First-principles data

Compound & Symmetry & System & Method & ρ$_{res}$ [micro-ohm cm] & Residual resistivity per unit defect concentration [μΩ cm per % of sites] \\
\hline
NiAl & Pm-3m & randomly placed Mg atoms on Al sites, 6.1 per 100 lattice sites, or 12% of the Al sites, atoms at rest, averaged over directions & LDA + Kubo-Greenwood on PBEsol geometries & 3.9 & 0.64 \\
cubic Cu & Fm$\bar{3}$m & zirconium atoms randomly occupying copper lattice sites, 5.8 per 100 lattice sites, atoms at rest, averaged over directions & r²SCAN + Kubo-Greenwood on PBEsol geometries & 66.7 & 12 \\